compound, space group, case, theory, remark, result
Na2YKI5Br, P1, on the lattice of Na2YAgI5Br, DFT-PBEsol, -, theoretical Eg^dir 3.386 eV
Ba3Se2Te, P-3m1, -, DFT (LDA), -, theoretical Eg^dir 1.688 eV
ordered Sn0.5Ge0.5, C2/m, at 2 GPa, HSE12, doubtful, theoretical Eg^dir 0.442 eV
AlAuSe2, R-3m, -, M06-SX, -, theoretical Eg^dir 3.024 eV; directional harmonic mean hole mass ⟨1/mh*⟩⁻¹ 0.472 m_e